Simulation summary

With DFT-r2SCAN, we obtain for LaPd6Ga4 (P-6m2) a nearest neighbours (Pd–Ga) of 2.53 Å and a nearest neighbours (La–Pd) of 3.22 Å.